{"compound": "LiCa2CuNi6O16", "space_group": "P1", "method": "r2SCAN+U", "incompressibility [GPa]": 90}
{"compound": "V7Mn8Si", "space_group": "No. 166", "method": "r2SCAN", "shear modulus [GPa]": 85, "E-modulus [GPa]": 199}
{"compound": "Cu2MgSiTe4", "space_group": "Pnma", "method": "r2SCAN+rVV10", "net magnetization [μ_B/atom]": 0.0}
{"compound": "Fe2O(SO4)2·6H2O", "space_group": "P-1", "method": "r2SCAN+U", "calculated density [g/cm3]": 2.11, "energy relative to competing phases [meV atom⁻¹]": 39}
{"compound": "NbRu3SnSb3", "space_group": "No. 146", "method": "r2SCAN+rVV10", "atomic volume [Å³/atom]": 18}
{"compound": "CuMgCdInSe4", "space_group": "No. 82", "method": "r2SCAN", "optical dielectric constant calculated with r2SCAN": 7.17}
{"compound": "CaMnBeP2", "space_group": "No. 164", "system": "(01-12) facet", "method": "r2SCAN", "VBM depth below vacuum [eV]": 3.9}
{"compound": "NaCo9Si4", "space_group": "No. 140", "method": "r2SCAN", "E_f [eV/atom]": -0.2}